First-principles data

With B3LYP-D4/C-PCM with no outer waters, we obtain for Cu(NH3)2(OH)(H2O)2⁺ (aq) (square pyramidal, doublet) a shortest bond length from Cu to ammonia of 2.028 Å, a longest bond length from Cu to ammonia of 2.045 Å, a bond length from Cu to hydroxide of 1.908 Å, a shortest bond length from Cu to water of 2.123 Å and a longest bond length from Cu to water of 2.403 Å.